Simulation summary

formula & space group & case & theory & remark & result \\
\hline
Ga$_{6}$Al$_{2}$N$_{3}$As$_{5}$ & P1 & neutral arsenic self-interstitial (As$_{\mathrm{i}}$), 32 atoms per supercell, pure elements as reference & HSE06 & doubtful: it includes the strain energy of another functional's geometry & formation energy E$_{f}$ 2.55 eV \\
Ti$_{5}$In$_{3}$ & Cmmm & tin substitutional on indium (Sn$_{\mathrm{In}}$) (next to 4 In and 8 Ti), substitution level 1/12 & r2SCAN-L & - & D(E) averaged from about 0.4 eV below to about 0.4 eV above E$_{F}$ 1.218 states/eV per atom \\
Fe$_{2}$CoPd$_{3}$Ni$_{2}$ & R3m & lithium substitutional on nickel (Li$_{\mathrm{Ni}}$) (next to 3 Fe, 6 Ni and 3 Pd), 25% Li substitution & r2SCAN & - & D(E) averaged from about 0.4 eV below to about 0.4 eV above E$_{F}$ 0.843 states/eV per atom; spin polarization ratio near the Fermi energy -62.28 %; total spin moment per cell 19.41 μB; maximum atom-resolved spin moment 3.075 μB \\
AuBi & P6$_{3}$/mmc & - & r2SCAN & - & D(E) averaged from about 0.4 eV below to about 0.4 eV above E$_{F}$ 0.378 states/eV per atom \\